DFT results

| formula | space group | case | method | remark | result |
|---|---|---|---|---|---|
| C20H17ClN2O4 | P1 | - | HSE06+D3 | doubtful | mh* (harmonic average over directions) 7.045 m0 |
| CS2 | R-3c | at 1 GPa | r2SCAN+D3(BJ) | - | mh* (harmonic average over directions) 1.720 m0; median optical transition energy 4.397 eV |
| C6H12Se2 | P-1 | at 0.5 GPa | r2SCAN+D3(BJ)-ATM | doubtful | mh* (harmonic average over directions) 3.837 m0 |
| Sn2YLaSb2O12 | P31m | +0.75% biaxial strain in the (0001) plane | DFT-PBEsol | - | mh* (harmonic average over directions) 3.040 m0; E_strained − E_unstrained 1.188 meV/atom; mean in-plane stress σ∥ (positive = tensile) 2.013 GPa |
| Rb2GeBr3Cl2I | P1 | - | rMGGAC | - | mh* (harmonic average over directions) 0.937 m0; median optical transition energy 8.347 eV |
| AgCN | R3m | +0.5% biaxial strain in the (11-20) plane | rev-vdW-DF2 | - | mh* (harmonic average over directions) 1.509 m0; E_strained − E_unstrained 0.541 meV/atom; mean in-plane stress σ∥ (positive = tensile) 1.012 GPa |
| CsRbAg6Te4 | C2/m | +0.8% uniaxial strain along [001] | DFT-HSE06 | doubtful: the result may have an error that comes from the set-up or the analysis | mh* (harmonic average over directions) 0.658 m0 |
| CuLaCaS3 | Cmcm | - | DFT-PBEsol | - | mh* (harmonic average over directions) 0.782 m0 |
| Zn5Be2S7 | R3m | +3% biaxial strain in the (0001) plane | r2SCAN+rVV10 | - | mh* (harmonic average over directions) 0.569 m0; E_strained − E_unstrained 16.36 meV/atom; mean in-plane stress σ∥ (positive = tensile) 4.668 GPa |
| C6H6In2F2O4 | P-1 | - | r2SCAN+D4 | doubtful | mh* (harmonic average over directions) 3.467 m0 |
| ordered CaI1.5Br0.5 | P-3m1 | - | DFT-r2SCAN | - | mh* (harmonic average over directions) 0.749 m0 |
| SnO | Cmce | at 2 GPa | rev-vdW-DF2 | - | mh* (harmonic average over directions) 0.901 m0 |